Simulation summary

We ran r²SCAN on trigonal Tl2Zr4N3 (space group P-3m1) and found that its ΔH_f is -1.29 eV per atom.

When a (0001) slab of sapphire (alumina) is calculated with r2SCAN+U, the E_vac − E_VBM is 6.63 eV.

We ran r2SCAN+rVV10 on the (11-20) 3R-molybdenum disulfide surface and found that its γ_surf is 2.15 J m-2.

When the (110) surface of LiAsN2 (space group I-42d) (against: water) is calculated with band alignment (HSE06, as a correction to r2SCAN+rVV10) (remark: a learned potential puts a cut that couldn't be used 0.29 J/m² lower), the height of the HSE06 conduction band edge above the water reduction level at pH 7 is 1.64 eV, the HSE06 driving force for water oxidation at pH 7 is 2.21 eV and the minimum HSE06 band-edge margin of the lowest-energy surface for straddling the water redox potentials at neutral pH is 1.64 eV.

When triclinic Nd8PoO3(AsO4)7F (space group P1) is calculated with r²SCAN, the crystal density is 6.15 g/cm³.

We ran r²SCAN on Cu2Ta3S6 (space group P63/mmc) and found that its crystal density is 7.52 g/cm³, its E_compound − E_competing phases is -15 meV/atom, its atomisation energy per atom is 5.53 eV per atom and its D(E_F) is 0.26 per eV per atom.

When triclinic aluminum arsenate (space group P-1) is calculated with r²SCAN, the shear modulus of elasticity is 68 GPa and the Young's modulus E is 172 GPa.

When hexagonal LiAlSi2C3 (space group P6_3/mmc) is calculated with DD-r2SCANH, the DD-r²SCANH direct–fundamental gap difference E_g,dir − E_g is 0.67 eV.

We ran r²SCAN on triclinic Nd2MoTe4O14 (space group P-1) and found that its shear modulus of elasticity is 22 GPa and its Young's modulus E is 57 GPa.

When tetragonal Zn2OSe (space group I-42d) is calculated with r²SCAN, the computed E_g (direct) is 1.15 eV.

When tetragonal CsTb7Ni4Cu12Si14Sb2 (space group P4/mmm) is calculated with r²SCAN, the shear modulus of elasticity is 53 GPa and the Young's modulus E is 133 GPa.

In experiments on Mg2GeO4 (Pnma), the density is 4.018 g/cm³ (olivine, 298 K). We ran r2SCAN+rVV10 on orthorhombic magnesium orthogermanate (space group Pnma) and found that its crystal density is 4.09 g/cm³, its E_compound − E_competing phases is 30 meV/atom and its atomisation energy per atom is 5.31 eV per atom.